Computed values

Compound  Space group  System  Method  Remark  Result  expt.
Ti3TaWC5  R3m  -  MS-B86bl  -  DOS within ~0.4 eV of E_F 0.285 states/eV per atom  -
MnIr3  Pm-3m  -  r²SCAN  -  ΔE_f -0.22 eV per atom  -
ZrNi2Ge3  #139  silicon on the germanium site (7-fold site), 1 in 12  PET-MAD-S 1.6 (machine-learned potential)  -  substitutional energy -0.32 eV  -
BaMgAgGa(11-20)  #160  7.0 Å film  GGA-PBEsol  -  mean NN distance 2.876 angstrom; film thickness (nucleus to nucleus) 4.843 angstrom; shortest interatomic distance d_min 2.680 angstrom  -
orthorhombic cadmium metastannate  -  gallium on the tin site, 1 in 8  mBEEF  doubtful: it includes the strain energy of another functional's geometry  substitutional energy 1.88 eV  -
Sr2Al3Sn  #166  sodium on the strontium site, 1 in 8  r²SCAN  -  DOS within ~0.4 eV of E_F 0.393 states/eV per atom  -
Ta4Ga2C  Pbam  (100) surface, 10.8 Å film  GAM  -  vacuum work function 4.09 eV  -
arsenic monosulfide (AsS)  #12  neutral interstitial fluorine atom, 36-atom cell  HSE06+D3(BJ)  -  DOS within ~0.4 eV of E_F 0.084 states/eV per atom  -
yttrium(III) selenide (Y2Se3)  #70  -  SG4  doubtful: it includes the strain energy of another functional's geometry  ΔE_f -1.86 eV per atom  -
corundum-type indium oxide(11-20)  #167  8.3 Å film  r2SCAN+rVV10  -  ionization potential (IP) 6.86 eV  In2O3 (Ia-3): ionisation energy = 8.15 eV
Mg6Sn5Bi(001)  #71  21.7 Å film  r²SCAN  -  DOS within ~0.2 eV of E_F 0.451 states/eV per atom  -
Y5Ru4Ni(101)  #123  9.9 Å film  LDA  doubtful: it includes the strain energy of another functional's geometry  E_surf 2.25 J/m2  -
LaCo4Si  #65  -  GGA-PBEsol  -  cell length a 5.046 angstrom; lattice constant b 8.167 angstrom; unit cell dimension c 3.945 angstrom; ρ 8.226 g cm⁻³; mean NN distance 2.453 angstrom; average distance from Co to its 8 nearest neighbors 2.474 angstrom  -
wurtzite-derived Mg2PN3  -  sodium on the magnesium site, 1 in 16  r²SCAN  -  cell length a 9.772 angstrom; lattice constant b 5.686 angstrom; unit cell dimension c 4.704 angstrom; mean dopant–neighbour distance over the 4 closest atoms 2.275 angstrom; relative variation of the volume per atom 1.004 %  -
Ba2CaPt7Al2  #12  cadmium on the aluminum site, 1 in 6  GGA-PBEsol  -  DOS within ~0.4 eV of E_F 0.412 states/eV per atom  -
W  Pm-3n  In substituting for W (12-fold site), 1 in 32  GAM  -  DOS within ~0.4 eV of E_F 0.501 states/eV per atom  -
Mg3Pd3In  R-3m  Au substituting for Pd, 1 in 12  LDA  -  DOS within ~0.4 eV of E_F 0.357 states/eV per atom  -
Rb2OsCl4Br2(100)  #139  10.7 Å film  SevenNet-l3i5 (machine-learned potential)  -  E_surf 0.06 J/m2  -
Ca2Pd6Ge3  P-62m  (10-10) surface, 12.6 Å film  SOGGA  -  vacuum work function 3.59 eV  -
CrIr3  P63/mmc  neutral Ir vacancy, 24-atom cell, Ir-rich  GGA-PBEsol  -  E_form 2.73 eV  -
CuInSnTe2Se2  P1  -  PET-MAD-S 1.6+D3(BJ) (machine-learned potential)  -  cell volume per atom 29.2 Å³/atom  -
hafnium nitride (HfN)  #194  (10-10) surface plane, 8.1 Å film  HISS  -  vacuum work function 3.92 eV  HfN (Fm-3m): work function = 3.7 eV
HfTi3Ir2Al16  #107  -  r²SCAN  -  cell volume per atom 16.2 Å³/atom  -
RhPt2Pd8(001)  #12  17.7 Å film  PET-OMat-S (machine-learned potential)  -  E_surf 1.78 J/m2  -
Ti2TaW2Mo4(001)  #12  13.4 Å film  r2SCAN+SOC  -  DOS within ~0.2 eV of E_F 0.864 states/eV per atom  -
HgBiAs(11-20)  #160  6.0 Å film  HSE12s+SOC  doubtful: this k-mesh is coarse for a metal  CBM depth below vacuum 4.28 eV  -
YInSe2  #160  neutral antisite indium on the selenium sublattice (3-fold site), 28-atom cell, from the pure elements  MS-PBEl  doubtful: it includes the strain energy of another functional's geometry  E_form 3.65 eV  -
Be2CuGaTe4  #121  palladium on the copper site, 1 in 4  r²SCAN  -  cell length a 5.831 angstrom; unit cell dimension c 11.79 angstrom; mean dopant–neighbour distance over the 4 closest atoms 2.616 angstrom; relative variation of the volume per atom 0.349 %  -
Rb2MgClBr3  Immm  -  HSE12+SOC  -  calculated bandgap 5.52 eV  -
Ba4SbBr5(110)  #12  9.5 Å film  LDA  -  calculated lowest direct bandgap 1.511 eV  -
Ga5NP3As(11-20)  #160  3.8 Å film  GGA-PBEsol  -  ionization potential (IP) 5.71 eV  -
Zr2PdS4  I41/amd  neutral Zr-on-Pd antisite, 28-atom cell  r²SCAN  doubtful  net spin magnetic moment per cell 0.444 μB; largest local spin magnetic moment μ_spin 0.051 μB  -